crystal  symmetry  theory  calculated energy gap [eV]
Ca2BaP2  P-3m1  HSE  2.19